Simulation summary

* NaH2AsO4·H2O (P2_12_12_1, orthorhombic): r²SCAN crystal density 2.73 g cm⁻³, formation energy with respect to competing phases -2 meV/atom, E_coh 3.83 eV atom⁻¹; vs experiment: NaH2AsO4(H2O) (phase not stated): density = 2.5 g/cm³